3C-SiC (F-43m) with N on 3.7% of the C sites (1.8×10²¹ cm⁻³) (periodic array of neutral dopants, at the undoped r2SCAN lattice, no spin-orbit coupling) was studied in TASK on r²SCAN geometries (remark: not checked against measurements), where its ratio of free-electron concentration to dopant concentration equals 1. InGaZnO4 (R3m) with Ce on 25% of the Ga sites (3.1×10²¹ cm⁻³) (crystal with Ga and Zn in separate layers, periodic array of neutral dopants, at the undoped r2SCAN lattice, no spin-orbit coupling) was studied in LAK on r²SCAN geometries (remark: not checked against measurements; one dopant per cell can't show mixed charge states; dopant states pin the Fermi level, so the carrier count is an estimate), where its ratio of free-electron concentration to dopant concentration equals 0.13. Ge (Fd-3m) doped with 1.56 at.% substitutional Te (6.8×10²⁰ cm⁻³) (neutral dopants in a periodic supercell, undoped r2SCAN lattice parameters, without SOC, CBM taken at L) was studied in LAK on r²SCAN geometries (remark: not checked against measurements), where its ratio of free-electron concentration to dopant concentration equals 2. Si<sub>3</sub>Ge (P-4m2) doped with arsenic to 2.5×10²⁰ cm⁻³ (2.08% of the germanium sites) (neutral dopants arranged periodically in an ordered alloy, fixed undoped r2SCAN cell, without spin-orbit interaction) was studied in LAK on r²SCAN geometries (remark: not checked against measurements), where its ratio of free-electron concentration to dopant concentration equals 1. Within DFT (r2SCAN), SnO2 (P42/mnm) with Mo on 3.12% of the Sn sites (8.6×10²⁰ cm⁻³) (periodic array of neutral dopants, at the undoped r2SCAN lattice, no spin-orbit coupling) (remark: not checked against measurements; one dopant per cell can't show mixed charge states; dopant states pin the Fermi level, so the carrier count is an estimate) is found to have a ratio of free-electron concentration to dopant concentration of 0.10. GaAs (F-43m) with S on 3.12% of the As sites (6.9×10²⁰ cm⁻³) (periodic array of neutral dopants, at the undoped r2SCAN lattice, no spin-orbit coupling) was studied in TASK on r²SCAN geometries (remark: not checked against measurements), where its ratio of free-electron concentration to dopant concentration equals 1. SnO<sub>2</sub> (tetragonal, P42/mnm) with 2.08% Nb occupancy of the Sn site (5.7×10²⁰ cm⁻³) (neutral dopants arranged periodically, fixed undoped r2SCAN cell, without spin-orbit interaction) was studied in DFT (r2SCAN) (remark: not checked against measurements; one dopant per cell can't show mixed charge states; dopant states pin the Fermi level, so the carrier count is an estimate), where its ratio of free-electron concentration to dopant concentration equals 0.88. Within LAK on r²SCAN geometries, Ia-3 In<sub>2</sub>O<sub>3</sub> with 9.5×10²⁰ Zr atoms/cm³ occupying 3.12% of the In positions (r2SCAN cell dimensions of the dopant-free crystal, periodic neutral dopants on 6-coordinate sites with O ligands, local point group 2, spin-orbit effects excluded) (remark: not checked against measurements; another form is close in energy, and other methods may prefer it) is found to have a ratio of free-electron concentration to dopant concentration of 1. InGaZnO<sub>4</sub> (space group R3m) with 6.25% Hf substitution on the In sublattice (7.7×10²⁰ cm⁻³) (crystal with Ga and Zn in separate layers, periodic array of neutral dopants, at the undoped r2SCAN lattice, site symmetry 3m, no spin-orbit coupling) was studied in LAK on r²SCAN geometries (remark: not checked against measurements; another form is close in energy, and other methods may prefer it), where its ratio of free-electron concentration to dopant concentration equals 1. SiGe:P (F-43m, N_P = 8.7×10²⁰ cm⁻³, 3.7% of Si sites) (neutral dopants arranged periodically in an ordered alloy, fixed undoped r2SCAN cell, without spin-orbit interaction) was studied in HSE06 on r²SCAN geometries (remark: not checked against measurements), where its ratio of free-electron concentration to dopant concentration equals 1 and its calculated bandgap of the undoped material equals 1.100 eV. F-43m InP with [Te_P] = 1.2×10²¹ cm⁻³ (6.25% of P sites) (regular array of uncharged dopant atoms, r2SCAN+rVV10-optimized cell of the undoped host, spin-orbit effects omitted) was studied in DFT (r2SCAN) (remark: not checked against measurements), where its ratio of free-electron concentration to dopant concentration equals 1. Within LAK on r²SCAN geometries, ZnO:Zr (P6₃mc) with [Zr] = 8.8×10²⁰ cm⁻³ (2.08% of Zn sites) (neutral dopants arranged periodically, fixed undoped r2SCAN cell, without spin-orbit interaction) (remark: not checked against measurements) is found to have a ratio of free-electron concentration to dopant concentration of 2. Within DFT (r2SCAN), β-Ga2O3 (C2/m) with Ge on 8.33% of the Ga sites (3.2×10²¹ cm⁻³) (periodic array of neutral dopants, site beside 4 O, at the undoped r2SCAN lattice, site symmetry m, no spin-orbit coupling) (remark: not checked against measurements; another form is close in energy, and other methods may prefer it) is found to have a ratio of free-electron concentration to dopant concentration of 1. 4H-SiC (P63mc) with a substitutional P concentration of 3.0×10²¹/cm³ (6.25% of Si lattice sites) (neutral dopant in a periodic supercell, quasi-cubic site with 4 C neighbors, undoped r2SCAN lattice parameters, 3m site symmetry, without SOC) was studied in DFT (r2SCAN) (remark: not checked against measurements; another form is close in energy, and other methods may prefer it), where its ratio of free-electron concentration to dopant concentration equals 1. Within HSE06 on r²SCAN geometries, 4H-SiC (P63mc) with a substitutional Sb concentration of 1.0×10²¹/cm³ (2.08% of C lattice sites) (neutral dopant in a periodic supercell, hexagonal site with 4 Si neighbors, undoped r2SCAN lattice parameters, 3m site symmetry, without SOC) (remark: not checked against measurements; another form is close in energy, and other methods may prefer it) is found to have a ratio of free-electron concentration to dopant concentration of 1. Ge (Fd-3m) substitutionally doped with 1.4×10²¹ cm⁻³ Bi (3.12 at.%) (neutral dopants in a periodic supercell, undoped r2SCAN lattice parameters, without SOC, CBM taken at L) was studied in HSE06 on r²SCAN geometries (remark: not checked against measurements), where its ratio of free-electron concentration to dopant concentration equals 1. Si<sub>3</sub>Ge (P-4m2) doped with arsenic to 3.8×10²⁰ cm⁻³ (3.12% of the germanium sites) (neutral dopants arranged periodically in an ordered alloy, fixed undoped r2SCAN cell, without spin-orbit interaction) was studied in LAK on r²SCAN geometries (remark: not checked against measurements), where its ratio of free-electron concentration to dopant concentration equals 1. GaN:S (P6₃mc) with [S] = 9.2×10²⁰ cm⁻³ (2.08% of N sites) (neutral dopants arranged periodically, fixed undoped r2SCAN cell, without spin-orbit interaction) was studied in LAK on r²SCAN geometries (remark: not checked against measurements), where its ratio of free-electron concentration to dopant concentration equals 1. 3C-SiC (F-43m) with N on 6.25% of the C sites (3.0×10²¹ cm⁻³) (periodic array of neutral dopants, at the undoped r2SCAN lattice, no spin-orbit coupling) was studied in HSE06 on r²SCAN geometries (remark: not checked against measurements), where its ratio of free-electron concentration to dopant concentration equals 1 and its calculated bandgap of the undoped material equals 2.223 eV. Within TASK on r²SCAN geometries, ZnO:Hf (P6₃mc) with [Hf] = 8.8×10²⁰ cm⁻³ (2.08% of Zn sites) (neutral dopants arranged periodically, fixed undoped r2SCAN cell, without spin-orbit interaction) (remark: not checked against measurements) is found to have a ratio of free-electron concentration to dopant concentration of 2. Within LAK on r²SCAN geometries, InGaZnO4 (R3m) with Sc on 25% of the Zn sites (3.1×10²¹ cm⁻³) (crystal with Ga and Zn in separate layers, periodic array of neutral dopants, at the undoped r2SCAN lattice, no spin-orbit coupling) (remark: not checked against measurements) is found to have a ratio of free-electron concentration to dopant concentration of 1. Within HSE06 on r²SCAN geometries, crystalline InGaZnO<sub>4</sub> (R3m) at a substitutional Sb doping level of 3.1×10²¹/cm³ (Zn-site fraction 25%) (Ga and Zn ordered into separate layers, periodic C<sub>1h</sub> impurity centers in the neutral charge state, lattice vectors from r2SCAN before doping, SOC off) (remark: not checked against measurements; one dopant per cell can't show mixed charge states) is found to have a ratio of free-electron concentration to dopant concentration of 1. F-43m SiGe with [Sb_Si] = 1.5×10²¹ cm⁻³ (6.25% of Si sites) (neutral dopants arranged periodically in an ordered alloy, fixed undoped r2SCAN cell, without spin-orbit interaction) was studied in HSE06 on r²SCAN geometries (remark: not checked against measurements), where its ratio of free-electron concentration to dopant concentration equals 1 and its calculated bandgap of the undoped material equals 1.091 eV. Within DFT (r2SCAN), InGaZnO<sub>4</sub> (space group R3m) with 6.25% Ti substitution on the In sublattice (7.7×10²⁰ cm⁻³) (non-SOC calculation, crystal with distinct Ga and Zn layers, ordered array of charge-neutral dopants, undoped lattice constants from r2SCAN) (remark: not checked against measurements; one dopant per cell can't show mixed charge states) is found to have a ratio of free-electron concentration to dopant concentration of 1.